[MACE-MPA-0 (machine-learned potential)] CsRbIn2O2 in Cm (remark: without LO-TO splitting): ω_max(Γ) = 315 cm⁻¹
[HISS+SOC] Bi2Se3 in R-3c: theoretical minimum direct band gap = 0.682 eV; vs measured: Bi2Se3 (tetradymite, R-3m): band gap 0.27 eV (298 K)
[r2SCAN+D3(BJ)] ZnBiI in Cmcm, no. 63, uniaxial [001] strain of -0.8% (remark: without LO-TO splitting): ω_max(Γ) = 191 cm⁻¹
[BLYP] SrGa6 in P4/mmm, no. 123 (remark: doubtful: it includes the strain energy of another functional's geometry): E_f = -0.23 eV atom⁻¹
[DFT-r2SCAN] LaLuCo2Si2 in Imma, -2.4% uniaxial strain along [100]: lattice parameter a = 5.306 Å, crystallographic density D_x = 7.367 g/cc, mean distance to the closest neighbouring atom = 2.471 Å, maximum distance from La to its first-shell neighbors = 3.934 Å
[DFT-PBEsol] Ga3Al3As2Sb4 in P3m1: cell volume per atom = 26.9 Å3/atom
[DFT-r2SCAN] AlGa3P2Sb2 in C2: theoretical VBM–CBM gap = 1.25 eV
[DFT-PBEsol] YInP2O8 in I-4m2, no. 119: incompressibility = 145 GPa